Computed values

Within DFT (r2SCAN), MnPd5In4 (P4/mmm) is found to have an optical dielectric constant (real part, 633 nm) of -6.2 and an ε″(633 nm) of 7.3.

CaLaIrGe2 (C2/m) was studied in DFT (r2SCAN), where its partial DOS of Ca 3d states at EF per eV and Ca atom equals 0.23, its partial DOS of La 5d states at EF per eV and La atom equals 0.51, its partial DOS of La 4f states at EF per eV and La atom equals 0.084, its partial DOS of Ir 5d states at EF per eV and Ir atom equals 0.57, its partial DOS of Ge 4s states at EF per eV and Ge atom equals 0.023 and its partial DOS of Ge 4p states at EF per eV and Ge atom equals 0.47.

Within DFT (r2SCAN), AlVO4 (C2/m) is found to have an absolute value of the nuclear quadrupole coupling constant of vanadium of 3.01 MHz and a highest V NQR frequency of 0.626 MHz.

Within DFT (r2SCAN), Hf6InSb2 (P-62m) is found to have a CIELAB lightness L* of 79, an a* (CIELAB colour) of -4, a b* value of 13 and a CIELAB chroma C* of 13.

Within r²SCAN+rVV10 shifted to the HSE06 gap, TlHIBr (R3m) is found to have an ordinary refractive index at 589 nm of 1.91 and a refractive index for 589 nm light polarised parallel to the c-axis of 2.15.

Within DFT (r2SCAN), IrPd2Ga2 (Cmmm) is found to have a DOS(EF) of 0.16 per eV per atom.

Cs2Ag2UTe4 (C2/m) was studied in r²SCAN+rVV10, where its saturation magnetisation μ_0M_s equals 0.074 T.

Ti8ON7 (Fm-3m) was studied in DFT (r2SCAN), where its compression modulus equals 284 GPa.